Calculations on the thortveitite-type Sc2Si2O7(110) surface (10.1 Å thick film) with PBEsol yield an electron affinity of 2.99 eV.

Calculations on a neutral As vacancy (site 1 of 2) in B3As2Sb (space group P3m1) (24-atom cell) with PBE yield a total spin magnetic moment of the cell of 1 Bohr magnetons and a highest spin magnetic moment among all atomic sites of 0.289 Bohr magnetons.

With LDA, we obtain for the VFeCoAl(110) surface (space group F-43m) (4.0 Å thick film) a D(E) averaged from about 0.2 eV below to about 0.2 eV above EF of 0.906 states/eV per atom and a highest spin magnetic moment among all atomic sites of 0.001 Bohr magnetons.

With PET-OMAD-S (machine-learned potential), we obtain for the Ta2O5(010) surface (space group Pmmn) (13.1 Å thick film) (remark: doubtful) a surface energy σ of 0.77 J m⁻².

Calculations on the orthorhombic NiGe(100) surface (10.8 Å thick film) with SevenNet-l3i5 (machine-learned potential) yield a surface energy σ of 1.33 J m⁻².

With PET-OMAD-S+D3(BJ) (machine-learned potential), we obtain for cubic antiperovskite Ba3NAs an atomic volume of 29.4 Å3/atom.

Calculations on the CaAu2Cd(110) surface (space group Fm-3m) (7.3 Å thick film) with r²SCAN yield a mean nearest-neighbour distance of 2.933 angstrom, a slab thickness between the outermost nuclei of 5.193 angstrom and a shortest interatomic distance of 2.896 angstrom.

In experiments on Cu2O (Pn-3m), the formation enthalpy is -169 kJ/mol, or -0.584 eV/atom (298 K). With LDA, we obtain for cuprite Cu2O (remark: doubtful: it includes the strain energy of another functional's geometry) a formation energy from the elements of -0.46 eV/atom.

With LDA, we obtain for the WTiO4(100) surface (space group I-4m2) (7.8 Å thick film) (remark: doubtful) a D(E) averaged from about 0.2 eV below to about 0.2 eV above EF of 0.135 states/eV per atom.

Calculations on B substituting for C in NbMoCN (space group P3m1) (1 in 9) with PBE yield a D(E) averaged from about 0.4 eV below to about 0.4 eV above EF of 0.383 states/eV per atom.

Calculations on HfSnS3Se (space group Cm) with vdW-DF-cx yield a calculated band gap Eg of 0.00 eV.

With PBEsol, we obtain for Sc2InAl2N5 (space group C2/m) a mh* (harmonic average over directions) of 0.597 m_0, a Hill-averaged shear modulus GH of 140.0 GPa, a Young's modulus (Voigt–Reuss–Hill average) of 343.5 GPa, a νH of 0.227 and a polycrystalline longitudinal elastic wave velocity vl of 8.681 km s⁻¹.

Calculations on the Sr2NI(11-20) surface (space group R-3m) (7.9 Å thick film) with HSE06 yield an IP of 3.27 eV.

Calculations on neutral antisite In on the As sublattice (site 2 of 7) in In2Ga5As7 (space group P1) (28-atom supercell, referenced to the pure elements) with PBE (remark: doubtful) yield a defect formation energy of 2.08 eV.

Calculations on neutral antisite Ti on the Ta sublattice in TiTaO4 (space group Cmmm) (24 atoms per supercell) with PBEsol (remark: doubtful) yield a D(E) averaged from about 0.4 eV below to about 0.4 eV above EF of 0.431 states/eV per atom and a spin polarisation near the Fermi level of 36.15 %.

Calculations on the chalcostibite CuSbS2(100) surface (12.0 Å thick film) with PBEsol yield a surface energy σ of 0.47 J m⁻².

With SevenNet-l3i5 (machine-learned potential), we obtain for In4GaSb5 (space group R3m) an incompressibility of 36 GPa.

Calculations on MgZnCd2O4 (space group Pm) with WC yield an average electron effective mass of 0.13 m_0.

Experiment gives Bi2Te3 (R-3m) a band gap of 0.15 eV (300 K). With rev-vdW-DF2, we obtain for rhombohedral Bi2Te3 (space group R-3m) a calculated band gap Eg of 0.26 eV.

With LDA, we obtain for LiGaSe2 (space group R3m) (remark: doubtful: it includes the strain energy of another functional's geometry) a formation energy from the elements of -0.76 eV/atom.

Calculations on Zr2TiN3 (space group Immm) with PBE yield a mean interatomic distance between titanium and its 6 nearest neighbouring atoms of 2.220 angstrom.

Calculations on a neutral vacant Co site in CoAl (space group R-3m) (supercell of 32 atoms, under cobalt-rich conditions) with SevenNet-l3i5 (machine-learned potential) yield a defect formation energy of 1.17 eV.

Calculations on the GaBP2(11-20) surface (space group P3m1) (3.5 Å thick film) with WC yield an IP of 5.51 eV.

With PET-OMAD-S (machine-learned potential), we obtain for SnGe3 (space group P3m1) a formation energy from the elements of 0.05 eV/atom.

Calculations on the NaCl-type CaS(001) surface (8.5 Å thick film) with r²SCAN yield an electron affinity of 2.10 eV.

With LDA, we obtain for the AuCu2Sn3(110) surface (space group C2/m) (4.1 Å thick film) a D(E) averaged from about 0.2 eV below to about 0.2 eV above EF of 0.476 states/eV per atom.

In experiments on Co (β (HCP), P63/mmc), the mean surface energy is 2.1 J/m². Calculations on the hcp Co(0001) surface (space group P63/mmc) (12.1 Å thick film) with PBE yield a surface energy σ of 2.11 J m⁻².

Calculations on a neutral Sc vacancy in AgScS2 (space group R3m) (28-atom cell, from the pure elements) with MACE-MPA-0 (machine-learned potential) yield a defect formation energy of 6.80 eV.

With PBEsol, we obtain for a neutral In vacancy in YSc2InN4 (space group P2/m) (32-atom cell, from the pure elements) a defect formation energy of 4.85 eV.

With PBEsol, we obtain for the Mo2As2O(0001) surface (space group R-3m) (6.3 Å thick film) a WF of 4.82 eV.

With optB88-vdW, we obtain for F at the O position in PbSiO3 (space group Pm-3m) (substituted fraction x = 1/24) (remark: doubtful: it includes the strain energy of another functional's geometry) a substitution energy E_sub of 1.01 eV.

Calculations on chalcopyrite CuAlSe2 (space group I-42d) with PBE yield a c44 of 39.20 GPa, a νH of 0.305, a polycrystalline longitudinal elastic wave velocity vl of 4.699 km s⁻¹, a transverse sound velocity vt of the polycrystalline aggregate of 2.490 km s⁻¹ and an elastic-constant Debye temperature TD of 294.6 K.